{"compound": "SnPbTe2", "space_group": "P4/mmm", "method": "PBE0", "remark": "doubtful: it includes the strain energy of another functional's geometry", "PbTe–SnTe mixing energy (Fm-3m endmembers as reference) [meV/atom]": 15.18}